Calculated properties

formula  system  method  remark  ΔH_rxn(298 K) [eV]
reaction Ru(dmbd)(CO)3(g) + 17 O3(g) → Ru(s) + 6 CO2(g) + 3 CO(g) + 17 O2(g) + 5 H2O(g)  dmbd: 2,3-dimethylbutadiene  ωB97M(2) with measured sublimation enthalpies  the same calculation in ωB97M-V missed its lab check  -65.99
the reaction Ir(EtCp)(cod)(g) + 67/4 O2(g) → Ir(s) + 15 CO2(g) + 7 H2(g) + 7/2 H2O(g)  cod: 1,5-cyclooctadiene  ωB97M-V with measured sublimation enthalpies  this method missed its lab check  -69.67
reaction Mo(C6H6)(CO)3(g) + 3/4 CH3CH2OH(g) → Mo(s) + 5/4 C6H6(g) + 3/4 CH3CHO(g) + 3/2 CO2(g)  -  ωB97M(2) with measured sublimation enthalpies  the same calculation in ωB97M-V missed its lab check  -0.81
reaction Rh(hfac)(CO)2(g) + 5/4 N2H4(g) → Rh(s) + CF3CHO(g) + 2 HCN(g) + 3 CO(g) + 1/4 N2(g) + 3 HF(g)  hfac: hexafluoroacetylacetonate  CCSD(T) with measured sublimation enthalpies  -  0.80